Task: estimate the evGW0@r2SCAN result for černýite (copper cadmium tin sulfide).
Answer: calculated band gap 0.39 eV
Experiment gives Cu2CdSnS4 (I-42m) a band gap of 1.38 eV (tetragonal).

Task: estimate the PBEsol+D3(BJ) result for ordered GaTe0.25S0.75 (P3m1).
Answer: elastic constant C44 14.73 GPa and Poisson's ratio (Hill average) 0.250

Task: estimate the PET-OMAD-S (machine-learned potential) result for L12 yttrium trialuminide.
Answer: longitudinal speed of sound in a polycrystal 6.564 km/s, transverse speed of sound in a polycrystal 4.044 km/s and elastic Debye temperature 499.1 K

Q: What does PBEsol give for CdCu2GeSeTe3 (Cm) (biaxial ε∥ = +1.5%, (001) plane)?
A: The density of states within about 0.2 eV of the Fermi level is 0.055 states/eV per atom, the energy relative to the unstrained cell is 2.229 meV/atom and the mean in-plane stress, positive in tension is 0.884 GPa.

Q: What does HISS give for Mg4SSeTe2 (R3m)?
A: The calculated band gap is 2.79 eV.

Q: What does PBEsol give for Al2AuBa2 (R-3m)?
A: The elastic constant C11 is 78.68 GPa, the elastic constant C12 is 29.55 GPa, the elastic constant C13 is 2.41 GPa, the elastic constant C33 is 28.40 GPa, the elastic constant C44 is -6.72 GPa and the Drude plasma energy (mean over directions) is 3.134 eV.

Q: What does PBEsol give for Cd7S2Te5 (R3m)?
A: The elastic constant C44 is 12.42 GPa, the Poisson's ratio (Hill average) is 0.353, the longitudinal speed of sound in a polycrystal is 3.370 km/s, the transverse speed of sound in a polycrystal is 1.606 km/s and the elastic Debye temperature is 170.7 K.

Task: estimate the GFN1-xTB (tight binding) result for PbSi9 (Imm2).
Answer: calculated band gap 0.00 eV

Task: estimate the M08-SO result for KBrCl2 (P63/mmc).
Answer: calculated smallest direct gap 6.399 eV

Q: What does r2SCAN give for Cu2Ba4Sb3P (Cm)?
A: The density of states within about 0.2 eV of the Fermi level is 0.525 states/eV per atom.

Task: estimate the r2SCAN result for GaAgPdPt (P4mm) (in the PtPdAgAl lattice).
Answer: mean distance to the nearest neighbour 2.657 Å and mean distance from the Ga site to its 12 nearest neighbours 2.689 Å

Task: estimate the r2SCAN result for Ga2MgO3Se (P1).
Answer: density 4.473 g/cm³, mean distance to the nearest neighbour 1.947 Å, lattice constant a 4.683 Å, lattice constant b 5.145 Å, lattice constant c 5.321 Å and mean distance from the O site to its 3 nearest neighbours 1.905 Å

Task: estimate the PET-OMAD-S (machine-learned potential) result for InGa3Ba (I4mm).
Answer: shear modulus (Hill average) 13.82 GPa, Young's modulus (Hill average) 37.66 GPa, elastic constant C11 59.86 GPa, elastic constant C12 38.14 GPa, elastic constant C13 36.23 GPa and elastic constant C33 71.78 GPa

Task: estimate the PBEsol result for 2H-barium nickelate (P63/mmc) (remark: doubtful).
Answer: mean electronic relative permittivity 6.459 and long-wavelength refractive index (mean over directions) 2.542

Task: estimate the PBEsol result for ScInO3 (P63/mmc) (remark: without LO-TO splitting).
Answer: highest zone-center phonon frequency 638 cm-1

Q: What does MACE-MPA-0 (machine-learned potential) give for In2Al5As4Bi3 (R3m) (-1.6% uniaxial strain along [1-100])?
A: The volume is 28.5 Å³/atom.

Q: What does GW (G0W0@HSE06) give for HgPdS2 (P3m1) (in the PtHgS2 lattice)?
A: The calculated band gap is 0.92 eV.

Q: What does Stillinger-Weber (force field) give for ordered Cd0.6Hg0.4Te (R3m)?
A: The shear modulus (Hill average) is 17.56 GPa, the Young's modulus (Hill average) is 46.30 GPa, the elastic constant C11 is 68.16 GPa, the elastic constant C12 is 30.86 GPa, the elastic constant C13 is 28.48 GPa and the elastic constant C33 is 70.38 GPa.

Task: estimate the HSE12s result for SrMgZnN2 (I4mm).
Answer: volume 16.1 Å³/atom

Q: What does r2SCAN give for full-Heusler SnPd2Hf (biaxial ε∥ = -0.8%, (001) plane)?
A: The lowest optical phonon at the zone centre (negative if imaginary) is 88.75 cm⁻¹.

Task: estimate the PBEsol result for ordered Ga0.125Al0.875P (P3m1) (remark: without LO-TO splitting).
Answer: highest zone-center phonon frequency 478 cm-1

Q: What does r2SCAN give for Zr3C2 (R-3c)?
A: The phonon-limited resistivity at 300 K is 61.0 μΩ cm.

Task: estimate the RS-DDH result for orthorhombic perovskite barium titanate (shear strain of +3% between the [010] and [001] directions).
Answer: calculated smallest direct gap 4.323 eV
Measurements on unstrained BaTiO3 (tetragonal, P4mm) find a smallest direct gap of 3.05 eV (single crystal, 298 K, from k^2 extrapolation, optical absorption edge).

Q: What does HSE06 give for CuCo2Ba (Cm)?
A: The net magnetic moment is 1.01 μB/atom.

Task: estimate the SevenNet-0 (machine-learned potential) result for ZnPt2In (Pmm2).
Answer: volume 16.6 Å³/atom

Q: What does LDA give for VZr2HfN4 (Pmmm)?
A: The net magnetic moment is 0.00 μB/atom.

Task: estimate the HSE12s result for ZrV3P2 (I4mm).
Answer: density of states within about 0.2 eV of the Fermi level 0.479 states/eV per atom

Q: What does optPBE-vdW give for K4Li4Te3Se (Pm)?
A: The calculated band gap is 2.49 eV.

Task: estimate the r2SCAN result for Ag3Fe3O4 (R-3m) (in the Ag3Au3O4 lattice).
Answer: mean distance to the nearest neighbour 1.981 Å and mean distance from the Fe site to its 2 nearest neighbours 1.917 Å

Q: What does SOGGA11 give for PbSr4Te5 (I4/m)?
A: The volume is 37.5 Å³/atom.

Task: estimate the HSE06+D3(BJ) result for SnPt2S4Se2 (P3m1) (+3% uniaxial strain along [1-100]).
Answer: lowest optical phonon at the zone centre (negative if imaginary) 32.21 cm⁻¹

Task: estimate the HSE06 result for Bi3Pb2Zn2As (C2).
Answer: density of states within about 0.2 eV of the Fermi level 0.083 states/eV per atom, shear modulus (Hill average) 17.62 GPa, Young's modulus (Hill average) 45.98 GPa, Poisson's ratio (Hill average) 0.305, longitudinal speed of sound in a polycrystal 2.852 km/s and transverse speed of sound in a polycrystal 1.512 km/s